Calculated properties

We ran LAK on r2SCAN geometries on Zn2SnO4 (P4122) with W replacing 12.5% of the Zn atoms, i.e. 3.1×10²¹ W atoms per cm³ (neutral dopant in a periodic supercell, site coordinated by 6 O, undoped r2SCAN lattice parameters, site symmetry 2, without SOC) (remark: the same calculation in HSE06 missed its lab check) and found that its computed change in the band gap (undoped host with as many electrons in jellium) is -0.020 eV, its rise of the absorption edge (undoped host with as many electrons in jellium) is 1.897 eV, its optical effective mass (undoped host with as many electrons in jellium) is 0.571 m_e and its unscreened plasma energy (undoped host with as many electrons in jellium) is 2.73 eV.

We ran LAK on r2SCAN geometries on InSb (F-43m) with S on 6.25% of the Sb sites (9.0×10²⁰ cm⁻³) (periodic array of neutral dopants, at the undoped r2SCAN+rVV10 lattice, no spin-orbit coupling) (remark: the same calculation in HSE06 missed its lab check) and found that its computed change in the band gap (undoped host with as many electrons in jellium) is -0.010 eV.

When the F-43m ZnTe host with bromine incorporated at 3.12% of the tellurium lattice positions (5.6×10²⁰ cm⁻³) (periodically arranged neutral impurities, cell dimensions from r2SCAN+rVV10 for the undoped crystal, no spin-orbit interaction) is calculated with HSE06 on r2SCAN geometries (remark: this method missed its lab check), the computed change in the band gap (undoped host with as many electrons in jellium) is -0.017 eV.

When In2O3 (Ia-3) with I on 2.08% of the O sites (9.5×10²⁰ cm⁻³) (periodic array of neutral dopants, at the undoped r2SCAN lattice, no spin-orbit coupling) is calculated with LAK on r2SCAN geometries (remark: the same calculation in HSE06 missed its lab check), the computed change in the band gap (undoped host with as many electrons in jellium) is -0.006 eV, the rise of the absorption edge (undoped host with as many electrons in jellium) is 1.180 eV, the optical effective mass (undoped host with as many electrons in jellium) is 0.392 m_e and the unscreened plasma energy (undoped host with as many electrons in jellium) is 1.83 eV.

When GaAlAs2 (space group P-4m2) with 6.25% of the As atoms replaced by C (1.4×10²¹ cm⁻³) (chemically ordered alloy, periodic neutral impurities, r2SCAN lattice of the undoped host, spin-orbit coupling neglected) is calculated with r²SCAN (remark: the same calculation in HSE06 missed its lab check), the computed change in the band gap (undoped host with as many holes in jellium) is 0.026 eV, the rise of the absorption edge (undoped host with as many holes in jellium) is 0.409 eV, the optical effective mass (undoped host with as many holes in jellium) is 0.514 m_e and the unscreened plasma energy (undoped host with as many holes in jellium) is 1.92 eV.

When the F-43m AlAs host with beryllium incorporated at 1.56% of the aluminum lattice positions (3.4×10²⁰ cm⁻³) (periodic neutral impurities, r2SCAN lattice of the undoped host, spin-orbit coupling neglected) is calculated with LAK on r2SCAN geometries (remark: the same calculation in HSE06 missed its lab check), the computed change in the band gap (undoped host with as many holes in jellium) is 0.011 eV, the optical effective mass (undoped host with as many holes in jellium) is 0.554 m_e and the unscreened plasma energy (undoped host with as many holes in jellium) is 0.922 eV.

We ran TASK on r2SCAN geometries on the F-43m SiGe host with beryllium incorporated at 1.56% of the germanium lattice positions (3.7×10²⁰ cm⁻³) (chemically ordered alloy, periodic neutral impurities, r2SCAN lattice of the undoped host, spin-orbit coupling neglected) (remark: the same calculation in HSE06 missed its lab check) and found that its computed change in the band gap (undoped host with as many holes in jellium) is 0.018 eV, its optical effective mass (undoped host with as many holes in jellium) is 0.294 m_e and its unscreened plasma energy (undoped host with as many holes in jellium) is 1.85 eV.

We ran TASK on r2SCAN geometries on AlSb (F-43m) with Zn on 1.56% of the Al sites (2.7×10²⁰ cm⁻³) (periodic array of neutral dopants, at the undoped r2SCAN+rVV10 lattice, no spin-orbit coupling) (remark: the same calculation in HSE06 missed its lab check) and found that its computed change in the band gap (undoped host with as many holes in jellium) is 0.010 eV, its optical effective mass (undoped host with as many holes in jellium) is 0.395 m_e and its unscreened plasma energy (undoped host with as many holes in jellium) is 0.967 eV.

When R3m-structured InGaZnO4 with 4.9×10²⁰ Ge atoms per cubic centimeter in place of 4% of its Ga atoms (non-SOC calculation, crystal with distinct Ga and Zn layers, ordered array of charge-neutral dopants, undoped lattice constants from r2SCAN) is calculated with TASK on r2SCAN geometries (remark: the same calculation in HSE06 missed its lab check), the computed change in the band gap (undoped host with as many electrons in jellium) is -0.011 eV, the rise of the absorption edge (undoped host with as many electrons in jellium) is 0.714 eV, the optical effective mass (undoped host with as many electrons in jellium) is 0.367 m_e and the unscreened plasma energy (undoped host with as many electrons in jellium) is 1.36 eV.

We ran r²SCAN on Si3Ge (space group P-4m2) in which Ga replaces 0.521% of the Si atoms (1.9×10²⁰ cm⁻³) (ordered (non-random) alloy, ordered array of neutral dopants, site adjacent to 2 Si and 2 Ge atoms, undoped-host r2SCAN cell, site point group C2v, SOC off) (remark: the same calculation in HSE06 missed its lab check; another form is close in energy, and other methods may prefer it) and found that its computed change in the band gap (undoped host with as many holes in jellium) is 0.004 eV, its optical effective mass (undoped host with as many holes in jellium) is 0.315 m_e and its unscreened plasma energy (undoped host with as many holes in jellium) is 0.908 eV.

We ran HSE06 on r2SCAN geometries on MgZnO2 (Pmc21) with Al on 12.5% of the Mg sites (2.6×10²¹ cm⁻³) (ordered alloy, periodic array of neutral dopants, at the undoped r2SCAN lattice, no spin-orbit coupling) (remark: this method missed its lab check) and found that its computed change in the band gap (undoped host with as many electrons in jellium) is -0.304 eV, its rise of the absorption edge (undoped host with as many electrons in jellium) is 1.417 eV, its optical effective mass (undoped host with as many electrons in jellium) is 0.547 m_e and its unscreened plasma energy (undoped host with as many electrons in jellium) is 2.58 eV.

We ran LAK on r2SCAN+rVV10 geometries on heavily Zn-doped γ-InSe (R3m), [Zn] = 3.4×10²⁰ cm⁻³ (2% of In sites) (bulk layered host, neutral dopants in periodic supercell geometry at the site neighboring 3 Se and 1 In (bottom half of the layer in z), lattice held at undoped r2SCAN+rVV10 values, site sym. 3m, w/o SOC) (remark: the same calculation in HSE06 missed its lab check; another form is close in energy, and other methods may prefer it) and found that its computed change in the band gap (undoped host with as many holes in jellium) is 0.009 eV, its rise of the absorption edge (undoped host with as many holes in jellium) is 0.468 eV, its optical effective mass (undoped host with as many holes in jellium) is 0.505 m_e and its unscreened plasma energy (undoped host with as many holes in jellium) is 0.963 eV.

We ran HSE06 on r2SCAN geometries on crystalline germanium (Fd-3m) with 6.8×10²⁰ cm⁻³ of beryllium impurities occupying 1.56% of the lattice sites (periodic charge-neutral doping, pristine r2SCAN lattice constants, SOC not included, using the L-valley conduction band edge) (remark: this method missed its lab check; the band edge that is followed isn't the host's outermost in this method) and found that its computed change in the band gap (undoped host with as many holes in jellium) is -0.029 eV.

We ran r²SCAN on the F-43m AlP host with magnesium incorporated at 1.56% of the aluminum lattice positions (3.8×10²⁰ cm⁻³) (periodic neutral impurities, r2SCAN lattice of the undoped host, spin-orbit coupling neglected) (remark: the same calculation in HSE06 missed its lab check) and found that its computed change in the band gap (undoped host with as many holes in jellium) is 0.013 eV, its optical effective mass (undoped host with as many holes in jellium) is 0.628 m_e and its unscreened plasma energy (undoped host with as many holes in jellium) is 0.913 eV.

When BP (F-43m) with S on 1.56% of the P sites (6.7×10²⁰ cm⁻³) (periodic array of neutral dopants, at the undoped r2SCAN lattice, no spin-orbit coupling) is calculated with HSE06 on r2SCAN geometries (remark: this method missed its lab check), the computed change in the band gap (undoped host with as many electrons in jellium) is -0.021 eV, the optical effective mass (undoped host with as many electrons in jellium) is 0.368 m_e and the unscreened plasma energy (undoped host with as many electrons in jellium) is 1.58 eV.